Task: estimate the r2SCAN-D4//ωB97X-D3(BJ) result for the removal of NH$_2$ from gaseous SiF$_2$(NH$_2$) to leave SiF$_2$ (remark: not checked against measurements).
Answer: bond dissociation energy at 0 K 2.74 eV

Task: estimate the binary-encounter-Bethe (BEB) theory on Hartree-Fock orbitals with an ωB97M-V threshold result for gaseous BCl3(OH2) (name: aquatrichloroboron) (remark: not checked against measurements).
Answer: total cross section for ionization by electron impact at 12 eV 0.153 Å², total cross section for ionization by electron impact at 15 eV 1.61 Å², total cross section for ionization by electron impact at 20 eV 4.63 Å², total cross section for ionization by electron impact at 30 eV 8.84 Å², total cross section for ionization by electron impact at 50 eV 12.4 Å² and total cross section for ionization by electron impact at 70 eV 13.1 Å²

Task: estimate the rev-vdW-DF2//r2SCAN+rVV10 result for an initially bare wurtzite ZnO(10$\bar{1}$0) slab with 6.0 adsorbed HBr per nm² (1.34 nm² surface cell) (remark: a rebuilt layer, which a real surface needn't reach).
Answer: shift of the vacuum level from the unmodified surface, relative to the potential deep in the slab 1.33 eV

Q: What does PBEsol give for SrTiO$_3$ (perovskite, 8 f.u.) with 1 La-for-Sr and 1 Na-for-Sr substitutions (minimum-energy configuration among those sampled, fully optimized, C2 symmetry, a ≤ b ≤ c in pseudocubic notation) (remark: the same calculation in PBEsol on the r2SCAN+rVV10 structure missed its lab check)?
A: The electronic dielectric constant along a is 6.23, the high-frequency relative permittivity ε$_∞$ in the b direction is 6.23 and the optical permittivity ε$_∞$ along c is 6.27.

Q: What does r2SCAN ΔSCF on r2SCAN+rVV10 geometries give for an F atom (bonded to 3 W of the surface; one of 2 alike) of reacted ClF3 (split into Cl (on W) and 3 × F (on W)) on clean (110) surface of tungsten (adsorbate coverage of 0.88 per nm²) (remark: its lab check passed, but had no case like this; other products may be lower)?
A: The BE(F 1s) relative to the Fermi edge with single-line experimental calibration is 684.79 eV.

Q: What does ωB97M-V/SMD//B3LYP-D4 give for the second transition state in the aqueous cleavage of the Si-N bond of Si(NH2)2F-NHSiH3 (a cluster model of silicon nitride) by F⁻ (4 further explicit waters, etchant at 1 mol/L, associative path; at this point: 2 H transfers)?
A: The WBI of the Si–N bond to the leaving group is 0.69, the IAO atomic charge at the Si centre is 1.79 e and the q$_{IAO}$(leaving N) is -1.17 e.

Q: What does RPBE give for H$_2$O on clean RuO$_2$(110) (not dissociated, surface concentration 0.85E14 cm-2) (remark: the slab's magnetism is unchecked)?
A: The shortest O-Ru bond length between adsorbate and surface is 2.24 angstrom.

Task: estimate the r2SCAN result for a Ga atom (bonded to 5 O; 2.97 Å from the defect) at interstitial H (charge -1; as a hydroxyl; nearest metals Ga at 2.4 Å, Ga at 2.6 Å, Zn at 2.9 Å, In at 2.9 Å and Zn at 3.0 Å) in InGaZnO$_4$ in the amorphous phase (remark: not checked against measurements; a learned potential made the glass; it may ionize in a larger cell; metals trap two of the electrons, and in HSE06 such forms are almost never as stable as charge +1; includes a lasting rearrangement of the glass; without the cell's charged background, about 0.2 eV higher per unit of positive charge; with the core hole its sign may differ).
Answer: initial-state Ga 1s core-level binding energy shift relative to the Ga average in the defect-free film 0.31 eV and initial-state ΔBE(Ga 1s) vs. the same atom without the defect 0.08 eV